Task: estimate the DFT (r2SCAN) result for the v_Zn–H_i center in TeZn (charge state -1, C_3v symmetry).
Answer: defect bond length d_H-Te from a single-k-point calculation in the 64-site supercell 1.670 Å and total spin moment m_spin 0 μ_B